Calculated properties

According to r2SCAN, a freestanding (110) thin film (t = 1.3 nm) of Al3Sc (Pm-3m) (9 atomic layers, Al-terminated on both sides, ordered O adlayer of 4.2 atoms/nm² on the top surface) (remark: not checked against measurements) has an adsorption energy per O atom (against ½ O2, negative if bound, without zero-point energy) of -4.40 eV.